DFT results

low-density non-crystalline InGaZnO$_4$ (mass density 4.75 g/cm³), O atom (neighbours Ga at 1.84 Å (which has 4 O), Ga at 1.89 Å (4 O), Ga at 1.92 Å (4 O)), defect-free, melt-quenched sample 7, broadened by 1 eV, energy scale aligned to the experimental peak of ZnO by LAK with a full core hole on r²SCAN geometries (remark: such values missed their lab check; a learned potential made the glass) => onset of the O K-edge absorption (where the cross-section reaches 0.25 Mb) 532.88 eV, centroid of the O K-edge absorption (over 528 to 548 eV) 538.55 eV, peak energy of the O K-edge absorption (the only peak) 536.1 eV